Simulation summary

rev-vdW-DF2 run on pristine Al(111), band of the Al-C stretch of C bonded to Al and O (one mode per cell) at the reacting site after the step Ru(dmbd)(CO)3 → Ru(dmbd)(CO)2* + CO* (dmbd = 2,3-dimethylbutadiene), 1.1 nm² surface cell (remark: the product may have lower forms) finished: mean length of the stretching bonds = 2.011 Å
DFT (r2SCAN) run on α-Al₂O₃, O-site B (B_O) finished: unpaired electrons (charge +4) = 1
r²SCAN+rVV10 run on Si(111) with one F bonded to every outermost Si atom, etch step (*Si)3SiF + NF3(g) → (*Si)2SiF2 + *Si(NF2) (NF3 breaking the Si-Si back bond), 1.15 nm² supercell (remark: a ligand bridges two atoms, which the equation doesn't show; other bonds change too) finished: zero-point correction to the reaction energy (from the separated reactants to the product) = 0.00 eV
r²SCAN on HSE06 geometries run on zinc-blende GeSi [F4̄3m, No. 216], O–P complex (Oᵢ–P_Ge), an ordered alloy, charge 0, spin 1/2, about Cs symmetry, nucleus: Si with 1 P at 2.32 Å and 3 Ge at 2.37 to 2.41 Å, 2.32 Å from the atom with the most spin, mean of 2 alike (remark: this charge is never the stable one; probably depends on the cell's size; sensitive to the k-mesh) finished: net spin on the atom (in its Voronoi cell) = 0.071 electrons